Calculated properties

compound  symmetry  system  measured  theory  remark  result
Ga4NAs3  Amm2  -  -  r²SCAN+SOC  -  average volume per atom 19.6 Å³/atom
Zr4RuCu  Cmmm  -1% biaxial strain in the (100) plane  -  r²SCAN  without LO-TO splitting  highest phonon wavenumber at q = 0 (without LO–TO splitting) 235 cm-1
hexagonal LaN  P6₃/mmc  -  LaN (Fm-3m): formation enthalpy -72 kcal/mol (298 K)  r²SCAN  -  ΔEf -1.55 eV atom⁻¹
trigonal ZrSrSeO₆  P312  on the lattice of SrZrTeO6  -  G0W0+BSE  -  ground-state direct-exciton binding energy 0.952 eV; real part of the complex refractive index at 589 nm with excitonic effects 2.001
Sc2AgGa  Fm-3m  -  -  HSE06  without LO-TO splitting  highest phonon wavenumber at q = 0 (without LO–TO splitting) 215 cm-1
rhombohedral ZnHg₄S₅  R3m  -  -  PBEsol  doubtful  c-axis κ_lat at 300 K 0.809 W m-1 K-1
rhombohedral ZnCdMg₂O₄  R3̄m  -  -  HSE06  -  calculated band gap 3.42 eV
TiTa2Ru  I4/mmm  -  -  PET-MAD-S 1.6 (machine-learned potential)  -  lowest optical phonon frequency at Γ (imaginary shown as negative) 119.4 cm-1
orthorhombic AlSc₃N₄  Amm2  -  -  PET-OMat-S+D3(BJ) (machine-learned potential)  -  average volume per atom 13.7 Å³/atom
rhombohedral Zn₄HgSTe₄  R3m  -  -  PBEsol  without LO-TO splitting  highest phonon wavenumber at q = 0 (without LO–TO splitting) 301 cm-1
rhombohedral PbGe₄SSe₄  R3m  -  -  r²SCAN  -  calculated lowest direct band-gap energy E_dir 0.718 eV
cubic NbAlBa₂O₆  Fm3̄m  -  -  LDA  -  relative permittivity εr (electronic contribution, averaged over directions) 4.926; orientationally averaged refractive index in the long-wavelength limit 2.219; ne − no 0.000
Ta6C5  C2/m  -2% biaxial strain in the (001) plane  -  r²SCAN  -  DOS within ~0.4 eV of EF 0.301 states/eV per atom; E(ε) − E(0) 16.60 meV/atom; mean biaxial stress (tension positive) -11.43 GPa
rhombohedral Ga₆InSb₇  R3m  -  -  PET-OMAD-S (machine-learned potential)  -  bulk modulus B0 46 GPa
Mg2TeSe  P-4m2  -  -  r²SCAN  -  calculated band gap 2.53 eV
orthorhombic RuIrMn₂Y₂Ge₄  C222  -  -  LDA  -  DOS within ~0.4 eV of EF 0.634 states/eV per atom; spin polarization near the Fermi level -23.57 %; highest spin moment of any atom 2.643 μB